Q: What does r2SCAN+rVV10 give for the etch step (*Si)2(*SiH)SiF + HF(g) + HF(g) → (*Si)2SiF2 + *SiH2 + HF(g) (HF breaking the Si-Si dimer bond, with a second HF as the proton's relay) on Si(100)-(2×1):H with one H on each dimer atom (1.18 nm² surface cell) (remark: not checked against measurements; other bonds change too; the product probably lies well above its usual form)?
A: The reaction energy (from the separated reactants to the separated products) is 0.37 eV.

Q: What does optB88-vdW//rev-vdW-DF2 give for splitting of chemisorbed CH$_{3}$Br into adsorbed CH$_{3}$ and a bromine adatom on Si-terminated NbSi$_{2}$(10$\bar{1}$2) (remark: not checked against measurements)?
A: The reaction energy (each species adsorbed separately) is -1.87 eV.

Q: What does optB88-vdW//r2SCAN+rVV10 give for the reaction [C5H7O2]* + Ru(tmm)(CO)3 → [C5H7O2]Ru(tmm)(CO)2* + CO (Ru(tmm)(CO)3 = tricarbonyl(trimethylenemethane)ruthenium) at a full inhibitor layer of acetylacetone (enol) (bound by Hacac + OH* → C5H7O2* + H2O; 2.8 per nm²), less one molecule per cell, on Cu2O(100) with 5.6 bridging OH per nm² (a model of copper's native oxide) (1.43 nm² cell) (remark: not checked against measurements; the separated products may be too high)?
A: The reaction energy (from the separated reactants to the separated products) is 0.93 eV.

Q: What does RPBE//rev-vdW-DF2 give for MoHO$_{2}$F* + H* → MoO$_{2}$F* + H$_{2}$* on Mo(110) (remark: this method puts whole depositions too far uphill)?
A: The reaction energy (each species adsorbed separately) is 0.75 eV.